DFT results

NaLiFe$_{2}$F$_{6}$ (Amm2) (ferromagnetic (100) sheets with alternating magnetization) was studied in GGA-PBEsol, where its density equals 3.991 g/cm³ and its average nearest-neighbor distance equals 2.076 Å.
Within GGA-PBEsol, CdMnTe$_{2}$ (Cm) is found to have a cell volume per atom of 31.7 Å³ per atom.
TlAlH$_{4}$ (I4/mcm) (+4.5% equibiaxial strain in (001)) was studied in GGA-PBE, where its unit-cell edge length a equals 5.127 Å, its lattice constant c equals 11.75 Å, its density equals 5.061 g/cm³, its average nearest-neighbor distance equals 1.932 Å, its shortest Al–neighbor distance in the first coordination shell equals 1.706 Å and its longest Al bond length in the first coordination shell equals 1.814 Å.
Pd8GeSi7 (Pm) was studied in PET-OMat-S (machine-learned potential), where its B$_{0}$ equals 140 GPa.
Sn$_{2}$GeSi$_{3}$N$_{8}$ (Pm) was studied in SevenNet-l3i5 (machine-learned potential), where its lowest q = 0 optical phonon frequency ν$_{opt}$ (minus sign if imaginary) equals 79.62 cm^-1.
Within GGA-PBE, BaSrZr$_{2}$O$_{6}$ (Amm2) (applied [010]–[001] shear of +4.5%) is found to have a calculated electronic band gap of 3.47 eV.
Within r²SCAN, LiMgAuSn (F-43m) is found to have a formation energy of -0.42 eV per atom.
Sn2S3Se (P21/m) (-1.5% biaxial strain in the (001) plane) was studied in PBE0@PBE, where its calculated electronic band gap equals 2.13 eV.